Compound  Space group  System  Method  Result
SrBi2Ta2O9  Cmc21  holes  r2SCAN + spin-orbit coupling  absolute Seebeck coefficient S(T = 600 K) at doping level N = 1e+18 cm⁻³ 825 μV K⁻¹; absolute Seebeck coefficient S(T = 600 K) at doping level N = 1e+19 cm⁻³ 627 μV K⁻¹; absolute Seebeck coefficient S(T = 600 K) at doping level N = 1e+20 cm⁻³ 428 μV K⁻¹; absolute Seebeck coefficient S(T = 600 K) at doping level N = 1e+21 cm⁻³ 230 μV K⁻¹
Cu$_2$MnGeTe$_2$S$_2$  #5  -  DFT (r2SCAN)  phonon cutoff frequency 336 cm⁻¹; highest Γ-point LO phonon wavenumber 336 cm⁻¹; mean phonon frequency 163 cm⁻¹; Debye temperature from the mean phonon frequency 313 K; largest gap in the phonon spectrum 28 cm⁻¹; vibrational energy at 0 K 30.4 meV/atom
NiBSe$_3$  #12  for T = 600 K  r2SCAN+rVV10  phononic part of the thermal conductivity 16 W m-1 K-1; lattice thermal conductivity κ$_{pure}$ of isotopically pure material 17 W m-1 K-1; lattice thermal conductivity at a grain size of 100 nm 8.1 W m-1 K-1; phonon thermal diffusivity 7.4 mm²/s; isochoric heat capacity per unit volume 2.19 MJ/(m³ K); heat-capacity-weighted anharmonic linewidth (% of frequency) 2.0
Y$_4$Te$_3$S$_4$  #12  valence-band holes  r2SCAN + spin-orbit coupling  absolute Seebeck coefficient S(T = 600 K) at doping level N = 1e+18 cm⁻³ 694 μV K⁻¹; absolute Seebeck coefficient S(T = 600 K) at doping level N = 1e+19 cm⁻³ 496 μV K⁻¹; absolute Seebeck coefficient S(T = 600 K) at doping level N = 1e+20 cm⁻³ 299 μV K⁻¹; absolute Seebeck coefficient S(T = 600 K) at doping level N = 1e+21 cm⁻³ 109 μV K⁻¹